amorphous gallium zinc oxide with an atomic Ga:Zn ratio of 1:2, Zn atom (bonded to 4 O; 3.89 Å from the defect) at an O vacancy (charge 0; the missing O was bonded to 1 Ga and 2 Zn; nearest metals Zn at 1.6 Å, Zn at 1.6 Å, Ga at 1.6 Å, Zn at 3.3 Å and Zn at 3.4 Å) by HSE06 on r2SCAN geometries (remark: such values missed their lab check; a learned potential made the glass) -> QCC C_Q for Zn-67 24.5 MHz
amorphous gallium zinc oxide with an atomic Ga:Zn ratio of 1:5, Zn atom (bonded to 4 O at 1.92 to 2.12 Å), defect-free, quenched sample 6 by HSE06 on r2SCAN geometries (remark: such values missed their lab check; a learned potential made the glass) -> QCC C_Q for Zn-67 26.9 MHz